- orthorhombic NbAt2Cl2 (Immm): r2SCAN+rVV10 mean atomic volume 31.2 Å3/atom